Computed values

Crystal  System  Functional  Remark  Result
amorphous In-Ga oxide (In:Ga = 1:1)  In atom (bonded to 4 O; to 5 O without the defect; 2.33 Å from the defect) at an O vacancy (charge 0; the missing O was bonded to 3 In and 1 Ga; nearest metals Ga at 1.6 Å, In at 2.1 Å, In at 2.3 Å, In at 2.6 Å and In at 3.2 Å)  LAK on r2SCAN geometries  such values missed their lab check, which had only other elements; a learned potential made the glass  C_Q(¹¹⁵In) 210 MHz
non-crystalline InGaZnO₄ formed by cooling at 3 kelvin per picosecond  In atom (bonded to 5 O; 3.74 Å from the defect) at an O vacancy holding one H (charge +1; as H on metal; the missing O was bonded to 1 In, 1 Ga and 1 Zn; nearest metals Zn at 1.8 Å, In at 2.0 Å, Ga at 2.5 Å, Ga at 3.3 Å and In at 3.7 Å)  r2SCAN  such values missed their lab check, which had only other elements; a learned potential made the glass  C_Q(¹¹⁵In) 113 MHz; η (EFG) 0.62
amorphous mixed oxide of indium, gallium and zinc in the atomic proportions 3:2:1  In atom (bonded to 6 O; 3.78 Å from the defect) at an O vacancy holding one H (charge -1; as H on metal; the missing O was bonded to 2 In, 1 Ga and 1 Zn; nearest metals Ga at 1.6 Å, In at 2.1 Å, In at 2.2 Å, Zn at 2.9 Å and Zn at 3.0 Å)  HSE06 on r2SCAN geometries  such values missed their lab check, which had only other elements; a learned potential made the glass; it may ionize in a larger cell; metals trap two of the electrons, and in HSE06 such forms are almost never as stable as charge +1; the sign means little, as η is near 1  C_Q(¹¹⁵In) 208 MHz
amorphous oxide of In and Ga in the atomic ratio 1:5  In atom (bonded to 6 O; 2.69 Å from the defect) at interstitial H (charge -1; as a hydroxyl; nearest metals Ga at 2.4 Å, Ga at 2.7 Å, In at 2.7 Å, Ga at 2.8 Å and In at 3.2 Å)  HSE06 on r2SCAN geometries  such values missed their lab check, which had only other elements; a learned potential made the glass; it may ionize in a larger cell; metals trap two of the electrons, and in HSE06 such forms are almost never as stable as charge +1  C_Q(¹¹⁵In) 210 MHz
amorphous mixed oxide of indium, gallium and zinc in the atomic proportions 4:1:1  In atom (bonded to 6 O; 3.91 Å from the defect) at an O vacancy holding one H (charge -1; as H on metal; the missing O was bonded to 2 In, 1 Ga and 1 Zn; nearest metals In at 1.7 Å, Ga at 1.8 Å, Zn at 2.3 Å, In at 2.5 Å and Zn at 3.8 Å)  HSE06 on r2SCAN geometries  such values missed their lab check, which had only other elements; a learned potential made the glass; metals trap two of the electrons, and in HSE06 such forms are almost never as stable as charge +1  C_Q(¹¹⁵In) -98 MHz
amorphous oxide of In and Zn in the atomic ratio 1:3  In atom (bonded to 5 O; to 6 O without the defect; 2.55 Å from the defect) at an O vacancy (charge +2; the missing O was bonded to 1 In and 3 Zn; nearest metals Zn at 2.1 Å, Zn at 2.1 Å, In at 2.5 Å, Zn at 2.8 Å and In at 3.3 Å)  r2SCAN  such values missed their lab check, which had only other elements; a learned potential made the glass  C_Q(¹¹⁵In) -269 MHz; η (EFG) 0.79
amorphous oxide of In and Ga in the atomic ratio 3:1  In atom (bonded to 6 O; 2.60 Å from the defect) at interstitial H (charge +1; as a hydroxyl; nearest metals Ga at 2.5 Å, In at 2.5 Å, In at 2.6 Å, In at 2.6 Å and In at 3.1 Å)  LAK on r2SCAN geometries  such values missed their lab check, which had only other elements; a learned potential made the glass  C_Q(¹¹⁵In) -211 MHz
amorphous In2O3  In atom (bonded to 6 O; 2.89 Å from the defect) at interstitial H (charge -1; as a hydroxyl; nearest metals In at 2.5 Å, In at 2.6 Å, In at 2.8 Å, In at 2.9 Å and In at 3.0 Å)  HSE06 on r2SCAN geometries  such values missed their lab check, which had only other elements; a learned potential made the glass; it may ionize in a larger cell; metals trap two of the electrons, and in HSE06 such forms are almost never as stable as charge +1; includes a lasting rearrangement of the glass  C_Q(¹¹⁵In) -114 MHz
amorphous oxide of In and Ga in the atomic ratio 2:1  In atom (bonded to 5 O; 2.89 Å from the defect) at an O vacancy (charge +2; the missing O was bonded to 2 In and 1 Ga; nearest metals In at 2.0 Å, In at 2.1 Å, Ga at 2.4 Å, In at 2.9 Å and Ga at 3.4 Å)  LAK on r2SCAN geometries  such values missed their lab check, which had only other elements; a learned potential made the glass; includes a lasting rearrangement of the glass  C_Q(¹¹⁵In) 387 MHz
amorphous oxide of In and Zn in the atomic ratio 2:1  In atom (bonded to 5 O at 2.03 to 2.24 Å), defect-free, melt-quenched sample 6  r2SCAN  such values missed their lab check, which had only other elements; a learned potential made the glass  C_Q(¹¹⁵In) -268 MHz; η (EFG) 0.65
amorphous In-Ga-Zn oxide (In:Ga:Zn = 3:1:1)  In atom (bonded to 6 O; 3.75 Å from the defect) at an O vacancy with one H 2.2 Å away (charge -1; as H on metal; the missing O was bonded to 4 In; the metals nearest to the vacant site are In at 1.8 Å, In at 2.0 Å, In at 2.4 Å, In at 2.6 Å and In at 3.7 Å)  HSE06 on r2SCAN geometries  such values missed their lab check, which had only other elements; a learned potential made the glass; it may ionize in a larger cell; metals trap two of the electrons, and in HSE06 such forms are almost never as stable as charge +1  C_Q(¹¹⁵In) 245 MHz
amorphous mixed oxide of indium, gallium and zinc in the atomic proportions 10:1:1  In atom (bonded to 5 O; 3.92 Å from the defect) at an O vacancy (charge +2; the missing O was bonded to 4 In; nearest metals In at 2.1 Å, In at 2.4 Å, In at 2.4 Å, In at 2.7 Å and In at 3.6 Å)  HSE06 on r2SCAN geometries  such values missed their lab check, which had only other elements; a learned potential made the glass; the sign means little, as η is near 1  C_Q(¹¹⁵In) 210 MHz
amorphous mixed oxide of indium, gallium and zinc in the atomic proportions 2:3:1  In atom (with a share of the trapped electrons; neighbours O at 2.17, 2.17, 2.18 and 2.34 Å; nearest metal In at 2.80 Å; 4.26 Å from the defect) at an O vacancy holding one H (charge -1; as H on metal; the missing O was bonded to 3 In and 1 Ga; nearest metals Ga at 2.0 Å, In at 2.3 Å, In at 2.3 Å, In at 2.4 Å and Ga at 2.8 Å)  LAK on r2SCAN geometries  such values missed their lab check, which had only other elements; a learned potential made the glass; it may ionize in a larger cell; metals trap two of the electrons, and in HSE06 such forms are almost never as stable as charge +1; includes a lasting rearrangement of the glass  C_Q(¹¹⁵In) -230 MHz; η (EFG) 0.59
amorphous mixed oxide of indium, gallium and zinc in the atomic proportions 5:1:3  In atom (bonded to 5 O; 2.92 Å from the defect) at two interstitial H from a split H2 (charge 0; as one H on metal and a hydroxyl; the metals nearest to either H are Zn at 1.7 Å, Zn at 2.0 Å, In at 2.5 Å, In at 2.6 Å and In at 2.6 Å)  r2SCAN  such values missed their lab check, which had only other elements; a learned potential made the glass  C_Q(¹¹⁵In) -230 MHz; η (EFG) 0.48
amorphous oxide of In and Zn in the atomic ratio 1:2  In atom (bonded to 6 O at 2.09 to 2.41 Å), defect-free, melt-quenched sample 4  HSE06 on r2SCAN geometries  such values missed their lab check, which had only other elements; a learned potential made the glass  C_Q(¹¹⁵In) 348 MHz
amorphous oxide of In and Zn in the atomic ratio 1:1  In atom (bonded to 5 O at 2.12 to 2.19 Å), defect-free, melt-quenched sample 7  r2SCAN  such values missed their lab check, which had only other elements; a learned potential made the glass  C_Q(¹¹⁵In) 177 MHz; η (EFG) 0.45
amorphous In-Ga oxide (In:Ga = 1:2)  In atom (bonded to 6 O; 3.53 Å from the defect) at interstitial H (charge -1; as H on metal; nearest metals Ga at 1.7 Å, Ga at 1.9 Å, In at 3.3 Å, Ga at 3.4 Å and Ga at 3.4 Å)  LAK on r2SCAN geometries  such values missed their lab check, which had only other elements; a learned potential made the glass; usually not the lowest form at this charge  C_Q(¹¹⁵In) 161 MHz
amorphous In-Ga-Zn oxide (In:Ga:Zn = 3:1:2)  In atom (bonded to 6 O; 3.07 Å from the defect) at an O vacancy holding two H (charge +2; as one H on metal and a hydroxyl; the missing O was bonded to 1 In and 2 Zn; nearest metals Zn at 1.9 Å, Zn at 2.0 Å, In at 2.1 Å, In at 3.3 Å and Ga at 3.4 Å)  r2SCAN  such values missed their lab check, which had only other elements; a learned potential made the glass  C_Q(¹¹⁵In) -282 MHz; η (EFG) 0.42
amorphous oxide of In and Zn in the atomic ratio 5:1  In atom (bonded to 6 O at 2.08 to 2.47 Å), defect-free, melt-quenched sample 3  HSE06 on r2SCAN geometries  such values missed their lab check, which had only other elements; a learned potential made the glass  C_Q(¹¹⁵In) -197 MHz
amorphous In-Ga-Zn oxide (In:Ga:Zn = 5:1:6)  In atom (bonded to 5 O; 3.37 Å from the defect) at an O vacancy with one H 2.4 Å away (charge -1; as H on metal; the missing O was bonded to 1 In and 2 Zn; the metals nearest to the vacant site are Zn at 1.5 Å, Zn at 1.6 Å, In at 2.4 Å, Zn at 2.8 Å and Zn at 2.9 Å)  LAK on r2SCAN geometries  such values missed their lab check, which had only other elements; a learned potential made the glass; it may ionize in a larger cell; metals trap two of the electrons, and in HSE06 such forms are almost never as stable as charge +1  C_Q(¹¹⁵In) 273 MHz
amorphous mixed oxide of indium, gallium and zinc in the atomic proportions 2:1:3  In atom (bonded to 5 O and 1 H; to 6 O without the defect; 2.19 Å from the defect) at an O vacancy holding one H (charge -1; as H on metal; the missing O was bonded to 2 In, 1 Ga and 1 Zn; nearest metals In at 2.0 Å, In at 2.2 Å, Zn at 2.5 Å, Ga at 3.0 Å and Zn at 3.1 Å)  r2SCAN  such values missed their lab check, which had only other elements; a learned potential made the glass; metals trap two of the electrons, and in HSE06 such forms are almost never as stable as charge +1  C_Q(¹¹⁵In) 210 MHz; η (EFG) 0.37
amorphous In-Ga-Zn oxide (In:Ga:Zn = 1:2:1)  In atom (bonded to 7 O at 2.17 to 2.59 Å), defect-free, quenched sample 7  r2SCAN  such values missed their lab check, which had only other elements; a learned potential made the glass  C_Q(¹¹⁵In) 150 MHz; η (EFG) 0.46
amorphous mixed oxide of indium, gallium and zinc in the atomic proportions 2:1:1  In atom (bonded to 6 O; 3.91 Å from the defect) at interstitial H (charge +1; as a hydroxyl; nearest metals Zn at 2.5 Å, In at 2.6 Å, Zn at 2.7 Å, Ga at 2.9 Å and Zn at 2.9 Å)  r2SCAN  such values missed their lab check, which had only other elements; a learned potential made the glass; includes a lasting rearrangement of the glass  C_Q(¹¹⁵In) -305 MHz; η (EFG) 0.52